Task: estimate the r2SCAN result for KMnF2Cl2 in C2/m (remark: not the ground state).
Answer: calculated largest energy gap near the Fermi level 1.343 eV and calculated electronic gap between occupied and empty levels 1.343 eV

Q: What does HISS give for substitutional Cl on the O site (ClO) (5-fold site) in Sr₂MgTeO₆ in No. 12 (1 in 24)?
A: The calculated largest energy gap near the Fermi level is 3.005 eV, the calculated electronic gap between occupied and empty levels is 1.661 eV, the net μ_spin per cell is 1 μB and the largest single-site spin moment (m_max) is 0.160 μB.